orthorhombic lithium palladium oxide (Li2PdO2) (Immm, no. 71), (010) surface, 7.6 Å thick | PBEsol | ionization energy: 4.17 eV
CuGa2SiN4 (P-6m2), (11-20) surface, 8.0 Å film | PBEsol | mean distance to the nearest neighbour: 1.830 Å | distance between the film's outermost nuclei: 6.720 Å | shortest distance between two atoms: 1.676 Å